Formula & Symmetry & System & Theory & Remark & Result \\
\hline
erbium phosphide (ErP) & P6$_{3}$/mmc, hexagonal & - & PBEsol+SOC & - & theoretical electronic band gap 0.00 eV \\
SrLa2SnO6 & R3 & +2% biaxial strain in the (0001) plane, other dimensions held & mBJ & - & theoretical electronic band gap 4.71 eV \\
LuHBrI & P3m1, trigonal & - & revPBE0 & doubtful: it includes the strain energy of another functional's geometry & energy relative to the P-3m1 ordering with 10% unlike pairs 0.147 meV/atom \\
Pt7Ni & Fm-3m & spins ferromagnetic & HSE06 & doubtful: it includes the strain energy of another functional's geometry & heat of formation -0.10 eV atom⁻¹ \\
ordered Cr$_{2}$FeAl$_{0.5}$Ga$_{0.5}$ & Pmmn, orthorhombic & -2% (010) biaxial strain & PBEsol & - & volume 11.0 Å³ per atom \\
Nb$_{2}$Co & I4/mcm, tetragonal & - & PBEsol & - & volume 15.0 Å³ per atom \\
TiW$_{2}$Al$_{6}$ & C222, orthorhombic & under 3 GPa & PBEsol & - & theoretical electronic band gap 0.00 eV \\
KZnSbBr$_{2}$Cl$_{4}$ & C2, monoclinic & - & LDA & doubtful & hole eff. mass (directional harmonic avg.) 3.402 m_0 \\